When Hf1 Mg1 Sc2 (R-3m, rhombohedral) is calculated with r2SCAN+rVV10, the density of states within about 0.4 eV of the Fermi level is 1.118 states/eV per atom.